Calculated properties

| formula | system | functional | remark | result |
|---|---|---|---|---|
| (-111)-oriented monoclinic ZrO2 after surface hydroxylation (4.5 × 10¹⁴ OH/cm² in bridging sites) | N atom (in C6H4N3; bonded to N and C, and to Zr of the surface) of reacted benzotriazole (split into C6H4N3 (on Zr) and H (on O)), θ = 0.75 nm⁻² | HSE06 ΔSCF on r2SCAN+rVV10 geometries | not checked against measurements; other products may be lower | core-level N 1s binding-energy shift (relative to N bonded to N and C in gaseous benzotriazole) -1.08 eV |
| hexagonal gallium mononitride | vacancy on the nitrogen sublattice next to nitrogen-site arsenic, charge +1, atom: N with 4 Ga at 1.90 to 2.00 Å, 3.2 Å from the defect | r2SCAN ΔSCF | such values missed their lab check | change in nitrogen 1s binding energy from its perfect-crystal value 0.61 eV; initial-state term of ΔEB(N 1s) (defective minus perfect crystal) 0.71 eV; final-state contribution to the N 1s core-level shift relative to the perfect crystal -0.10 eV |